[PBEsol+DMFT] Ru2Ca2O7 (space group I41/amd, no. 141): largest lasting moment of a d shell in the paramagnet = 1.665 μB, largest instantaneous moment of a d shell = 2.227 μB